| formula | case | theory | remark | breaking Mo-F bond distance at the TS [angstrom] | magnitude of the imaginary vibrational wavenumber at the saddle point, slab kept rigid [cm-1] | q_ads(TS), net Bader charge [e] | ZPE correction to the forward barrier [eV] |
|---|---|---|---|---|---|---|---|
| F loss from MoF5* to give MoF4* and F* on the Si-terminated (110) facet of Mo3Si already carrying 17.7 Si adatoms per nm² | slab cell with a surface area of 1.35 nm² | rev-vdW-DF2 | the barrier may be too high, as the path starts above the reactants' lowest state; the surface itself rearranges; the search may have missed a lower arrangement of the layer; the barrier may be too low, as DFT didn't follow the whole path | 2.72 | 82 | -2.57 | -0.01 |